With rev-vdW-DF2 on r²SCAN+rVV10 geometries, we obtain for the reaction Ge-Ge + CH3OH → Ge-OCH3 + H-Ge of one molecule with one Ge-Ge bond in amorphous GeSe (at one 2.72 Å bond picked as typical, with the attacked Ge bonded to 2 Se and 1 Ge, and the leaving Ge to 2 Se and 2 Ge at angles of 114°, 115° and 127° to the bond) (remark: barely checked against measurements; a learned potential made the glass; probably about 0.2 eV too low, to judge by coupled cluster on molecules) an activation energy E_a from the lowest-energy pre-reaction state at the bond of 1.33 eV.